Simulation summary

| crystal | system | method | shortest H–S distance between the molecule and an inhibitor (H in the molecule, S in the inhibitor) [angstrom] | height of the precursor's Hf relative to the undisturbed layer's topmost non-H atom [angstrom] | Bader net charge of the adsorbate [e] |
|---|---|---|---|---|---|
| bare W(110) | dichlorobis(cyclopentadienyl)hafnium adsorbed on a full inhibitor layer of butanethiol (bound by BuSH → C4H9* + S* + ½ H2; 2.7 per nm²), 1.48 nm² cell | r2SCAN+rVV10 | 2.85 | 1.9 | 0.00 |